DFT results

HSEsol run on AgBr2Cs2I (Pnma) finished: E_f = -1.40 eV/atom
r2SCAN run on In3N5Y2 (P2_1) finished: E_f = -0.74 eV/atom
r2SCAN run on CuLi3O8W2 (R-3m) finished: E_f = -2.14 eV/atom
HSEsol run on CsTlTiO3 (P21) finished: E_f = -2.21 eV/atom
r2SCAN run on Cu3S2 (F-43m), spin polarization neglected finished: E_f = -0.25 eV/atom
r2SCAN+U run on Ba4Mn2Nb2O11 (C2/m) finished: E_f = -2.98 eV/atom
r2SCAN+U+rVV10 run on MnO(OH) (Pnma) finished: E_f = -1.69 eV/atom; vs measured: MnO(OH) (monoclinic, P21/c): formation enthalpy -577 kJ/mol (298 K)
r2SCAN+U run on CrKO5V3 (Pm) finished: E_f = -2.09 eV/atom